orthorhombic lithium aluminum disulfide (LiAlS₂) (space group Pmc2₁, no. 26); G0W0 with the Bethe-Salpeter equation (from r²SCAN); calculated optical band gap (G0W0-BSE) 5.11 eV; lowest G₀W₀-BSE excitation energy at Q = 0 5.13 eV; calculated E_b of the optical-gap exciton 0.33 eV
monoclinic K₂P₄O₁₁ (space group C2, no. 5); G0W0 with the Bethe-Salpeter equation (from r²SCAN); calculated optical band gap (G0W0-BSE) 7.88 eV; lowest G₀W₀-BSE excitation energy at Q = 0 7.90 eV; calculated E_b of the optical-gap exciton 1.54 eV
rhombohedral scandium sulphate (Sc₂(SO₄)₃) (space group R3̄c, no. 167); G0W0 with the Bethe-Salpeter equation (from r²SCAN); calculated optical band gap (G0W0-BSE) 6.77 eV; lowest G₀W₀-BSE excitation energy at Q = 0 6.83 eV; calculated E_b of the optical-gap exciton 1.64 eV
triclinic BeVO₂(AsO₄) (space group P1, no. 1); G0W0 with the Bethe-Salpeter equation (from r²SCAN); calculated optical band gap (G0W0-BSE) 3.65 eV; lowest G₀W₀-BSE excitation energy at Q = 0 3.66 eV; calculated E_b of the optical-gap exciton 2.27 eV